DFT results

CoPt2 in Immm, UUDD spin arrangement / PBEsol+SOC / net magnetic moment 0.00 μB/atom
decane (C10H22) in P-1, at 1.5 GPa / DFT-LDA / calculated band gap 6.30 eV